Computed values

Within HSE06, CuHg₂AlSe₄ in I4̄ is found to have a calculated band gap of 0.8 eV.

InSn₂Te₃ in P3̄m1 was studied in G₀W₀@r²SCAN, where its lifetime of electrons at 2 eV by G0W0 equals 14.2 fs, its inelastic mean free path of electrons at 2 eV by G0W0 equals 14.1 nm, its inelastic mean free path of electrons at 5 eV by G0W0 equals 2.5 nm, its lifetime of holes at 2 eV by G0W0 equals 9.0 fs and its inelastic mean free path of holes at 2 eV by G0W0 equals 6.6 nm.

ordered GeTe₀.₈Se₀.₂ in I4/mmm was studied in HSE06, where its calculated band gap equals 0.3 eV.

3R-CuGaO₂ was studied in r²SCAN+U, where its free path beyond which half of the heat is carried at 300 K by the Boltzmann equation in r2SCAN+U equals 138.1 nm and its share of the heat-carrying phonons' scattering that is by four-phonon collisions at 300 K by the Boltzmann equation in r2SCAN+U equals 12.0 %.

LiInO2 in I41/amd was studied in HSE06, where its volume equals 11 Å³ per atom.

Within r2SCAN, Mg3HgTe4 in P-43m is found to have a lattice thermal conductivity in its best direction at 300 K by the Boltzmann equation in r2SCAN of 2.50 W/(m K) and a rise in the lattice thermal conductivity in r2SCAN at 300 K with one isotope of each element of 2.1 %.

Within Boltzmann equation in the hybrid HSE06, Mg2SiO4 in Fd-3m is found to have a share of the lattice thermal conductivity that is tunnelling between modes at 300 K by the Boltzmann equation in HSE06 of 2.14 %, a ratio of the best direction's lattice thermal conductivity to the worst's at 300 K by the Boltzmann equation in HSE06 of 1.00, a lattice thermal conductivity in HSE06 at 300 K in the worst direction of 30.3 W/(m K), a mean width of the phonons, as a share of their frequency, at 300 K by the Boltzmann equation in HSE06 of 0.87 % and a mean lattice thermal conductivity at 300 K by the Boltzmann equation in HSE06 of 30.25 W/(m K). Experimentally, Mg2SiO4 (forsterite, Pnma) has a thermal conductivity of 3.3 W/(m K) (ceramic).

The (10-12) surface of Hf3OsCu2 in P-3m1 was studied in r2SCAN, where its surface energy equals 2.0 J/m².